Computed values

* H2 adsorbed on Si-terminated CoSi2(111) precovered with 2.0 Co(Cp) per nm², cell cross-section 1.49 nm^2: optB88-vdW//rev-vdW-DF2 (remark: the same calculation in rev-vdW-DF2 missed its lab check on clean surfaces; the clean surface's cell may differ in width) adsorption energy relative to that on the clean surface (positive = destabilized) -0.06 eV
* pristine Ru(0001), Mo atom (in MoO2; bonded to 2 O, and to 2 Ru of the surface) of the adsorbed product of the step MoO2Cl* → MoO2* + Cl* (earlier: MoO2Cl2 dissociates at its bond to Cl), at a coverage of 0.99/nm²: r2SCAN on r2SCAN+rVV10 geometries (remark: the product may have lower forms) Bader effective charge of molybdenum in the ground state 1.69 e, QTAIM charge of Mo in the presence of the core hole, including the hole's charge 1.25 e, Bader electrons gained by the adsorbate upon core-hole creation (overestimates the charge transfer) 1.23
* Al adatom on a free-standing 1H-WS2 monolayer with two neighbouring V_S2 column vacancies, top and bottom S missing in each: HSE06+rVV10 on r2SCAN+rVV10 geometries (remark: the same calculation in r2SCAN+rVV10 missed its lab check) E_ads at the most favorable site, referenced to the isolated atom, positive for binding 3.13 eV, ETS − E_free atom for penetration through the sheet -1.38 eV, lowest-energy-site energy with respect to an adatom on the pristine monolayer -1.97 eV, energy of the penetration transition state referenced to the adatom on the pristine sheet -0.22 eV
* pair of neutral Ar and Cu atoms in vacuum, lowest electronic state found, relative to the separated-atom limit: scalar-relativistic LDA (remark: not checked against measurements) interatomic potential energy U(r) at r = 0.2 Å 9804.8 eV, interatomic potential energy U(r) at r = 0.25 Å 6084.2 eV, interatomic potential energy U(r) at r = 0.3 Å 3914.5 eV, interatomic potential energy U(r) at r = 0.35 Å 2626.5 eV, interatomic potential energy U(r) at r = 0.4 Å 1840.8 eV, interatomic potential energy U(r) at r = 0.45 Å 1341.4 eV
* the reaction SiH3OH* → SiH2OH* + H* on Si-terminated Mo5Si3(110): harmonic transition-state theory on rev-vdW-DF2 (remark: this method missed its lab check on barriers; only an estimate, as no saddle converged) log₁₀ of the forward rate constant kf (s⁻¹) at 200 °C 9.8, log₁₀ of the forward rate constant kf (s⁻¹) at 300 °C 10.3, log₁₀ of the forward rate constant kf (s⁻¹) at 400 °C 10.7, common logarithm of the rate constant of the back reaction in s⁻¹ per site, at 300 °C and unit coverages 4.7, log10 of the reactive sticking coefficient at 300 °C 0.0
* gaseous Ta(NtBu)H2, name: (tert-butylimido)dihydridotantalum: PBE0-D3(BJ)//ωB97X-D3(BJ) (remark: not checked against measurements) ionisation energy (vertical) 7.32 eV, IE_ad 6.93 eV, EA_v 0.62 eV
* N on O's site in amorphous In-Zn oxide (In:Zn = 1:3), at an O site originally bonded to Zn at 1.93 Å, Zn at 2.02 Å, Zn at 2.03 Å, In at 2.11 Å: HSE06 (relaxed in HSE06) (remark: a learned potential made the glass; not checked against measurements, and a related check on crystals missed; the RPA puts such levels lower in energy; one site in one model) (−1/+1) thermodynamic transition level below the conduction band edge 0.69 eV
* CH3CO* + O* → CH2CO* + OH* step on the (110) surface of Mo: r2SCAN+rVV10//rev-vdW-DF2 (remark: the same calculation in rev-vdW-DF2 missed its lab check) energy barrier measured from the isolated adsorbed reactants 1.44 eV
* reaction H2O* + Cl* → HCl* + OH* on Si-terminated NbSi2(10-12): harmonic transition-state theory on rev-vdW-DF2 (remark: this method missed its lab check on barriers) log10 k_fwd (s⁻¹ per site, unit coverages) at 200 °C 6.5, log10 k_fwd (s⁻¹ per site, unit coverages) at 300 °C 7.3, log10 k_fwd (s⁻¹ per site, unit coverages) at 400 °C 7.9, common logarithm of the rate constant of the back reaction in s⁻¹ per site, at 300 °C and unit coverages 9.9
* gas-phase reaction TeH(NHMe) → Te + MeNH2: CCSD(T)//PBE0-D3(BJ) (remark: not checked against measurements; spin-orbit coupling is treated only roughly) 298 K reaction enthalpy 50.1 kJ mol⁻¹
* water attack facilitated by NH3(aq) on the SiN_x model cluster Si(NH2)3-NH2 with rupture of the Si–N bond, 3 additional explicit water molecules, 1 M etchant, associative mechanism: ωB97M-V/SMD//B3LYP-D4 (remark: this method missed its lab check) electronic energy of the third saddle point (Si-N breaking) relative to the separated-reactant limit -64.0 kJ mol⁻¹, electronic energy ΔE of the product complex referenced to the free reactants -114.7 kJ mol⁻¹
* intermetallic BaPt (space group P63/mmc), at the r2SCAN equilibrium geometry: r2SCAN + SOC average Fermi velocity 5.06 ×10⁵ m/s
* BH3 adsorbed on the α-quartz SiO2 (0001) surface (9.7 geminal silanols nm⁻²), molecular adsorption, coverage 0.70 nm⁻²: HSE06-D3//r2SCAN+rVV10 (remark: the same calculation in r2SCAN+rVV10 missed its lab check; counts from the monomer, though the vapour can be largely dimers) electronic adsorption energy ΔE_ads, exothermic negative -0.97 eV
* 4H-SiC(0001), with one H on each top Si atom, gain peak (mostly the Si-H stretch of SiH bonded to three C; the lower in wavenumber of 2 such) in the infrared difference spectrum (after less before, reacting groups only, field normal to the surface, 20 cm-1 line width) of the step Si-H* + HfCl4 → Si-HfCl3* + HCl, 1.0 nm² cell: r2SCAN+rVV10 (remark: the product may have lower forms) harmonic normal-mode frequency 2006 cm^-1
* reaction Al(EtCp)I2* → Al(EtCp)I* + I* on Al/Ir-terminated IrAl(110): r2SCAN+rVV10//rev-vdW-DF2 (remark: this method puts whole depositions too far uphill) ΔE of reaction with adsorbates at infinite separation -0.50 eV
* Ge(100) slab with F surface coverage of 9.4 atoms per square nanometre, built from the bare p(2×2) surface with buckled dimers, removal of one surface atom as GeF2(g), 1.28 nm^2 surface supercell: HSE06//r2SCAN+rVV10 (remark: not checked against measurements; a rebuilt layer, which a real surface needn't reach; an upper bound) removal energy at the easiest site found, with any ligands taken from the surface 1.76 eV